Formula, Space group, Case, Theory, Remark, Result
the gas-phase reaction GeMe(NH2)3 → Ge(NH2)3 + Me, -, -, ωB97M(2)//PBE0-D3(BJ), -, reaction enthalpy for bond cleavage at 298 K 333.2 kJ mol⁻¹
"amorphous mixed oxide of indium, gallium and zinc in the atomic proportions 1:1:2", -, "O atom (bonded to 1 Ga and 2 Zn; 3.94 Å from the defect) at an O vacancy holding one H (charge +1; as H on metal; the missing O was bonded to 1 In, 1 Ga and 1 Zn; nearest metals Ga at 1.6 Å, In at 2.1 Å, Zn at 2.4 Å, Zn at 3.2 Å and Zn at 3.3 Å)", r2SCAN, "not checked against measurements; a learned potential made the glass; without the cell's charged background, about 0.2 eV higher per unit of positive charge; with the core hole its sign may differ", "O 1s binding energy shift in the initial-state approximation, relative to the O mean in the pristine film -0.54 eV; initial-state O 1s core-level shift (CLS) from the same atom's binding energy in the pristine structure -0.03 eV"
"thermal ALD of ruthenium on the Ru(0001) surface by alternating exposures to first Ru(1,5-cyclooctadiene)(CO)3 and then O2", -, "doses: 10 Pa for 2 s then 100 Pa for 10 s, with 5 s purges, cod: 1,5-cyclooctadiene", a mean-field microkinetic model on rev-vdW-DF2 (worse than guessing on published processes), "this model missed its lab check; the model has no sink for the precursor's carbon, so any that stays limits growth; self-limited growth", net growth per cycle of ruthenium at a deposition temperature of 400 °C 2.4 atoms/nm²
ZnInGaO4, R3m, As on Zn's site, r2SCAN, this charge state isn't settled, "As–O nearest-neighbour bond length for charge +3 1.72 Å; Δr(As) from the lattice site, q = +3 0.03 Å; As–O nearest-neighbour bond length for charge +1 1.84 Å; Δr(As) from the lattice site, q = +1 0.10 Å"